Simulation summary

We ran HSE06 ΔSCF on a Si atom (bonded to 3 O at 1.60 to 1.85 Å and 1 C at 1.82 Å; 2.7 Å from the defect's centre; 0.6 Å into the amorphous SiO2 from the interface) at an O vacancy (charge +1; spin moment 1 μB; 0.6 Å into the amorphous SiO2 from the interface) in a stack of SiO2/4H-SiC(11-20) (remark: atoms' shifts narrowly missed their lab check; one small model of the interface; the mean of any spin-split line; the frozen core made Si's shifts 12% too large in test molecules; includes this model's interface dipole) and found that its Si 2p binding energy minus its average over interior sites of the 4H-SiC without the defect is 2.95 eV.
When zinc blende Al0.83Sc0.17N doped with 2.08% Y on the cation sites (stress-free, one quasi-random Al39Sc8YN48 cell) is calculated with r²SCAN+rVV10, the Bader charge of Al (average) is 2.49 e, the Bader charge of Sc (average) is 1.86 e, the Bader charge of Y (average) is 1.94 e and the Bader charge of N (average) is -2.37 e.
When the reaction WCl3(g) + e⁻ → WCl2⁺(g) + Cl⁻(g) + e⁻ is calculated with ωB97M-V//ωB97X-D3(BJ) (remark: not checked against measurements), the thermochemical onset at 0 K is 8.91 eV.
When wurtzite AlN with Sc on 25% of the cation sites ((0001) film at +3% biaxial strain, one quasi-random Al36Sc12N48 cell, single domain) is calculated with r2SCAN (remark: not checked against measurements), the elastic modulus C11 is 298 GPa, the elastic modulus C12 is 120 GPa, the elastic modulus C13 is 122 GPa, the elastic modulus C33 is 178 GPa and the elastic modulus C44 is 125 GPa.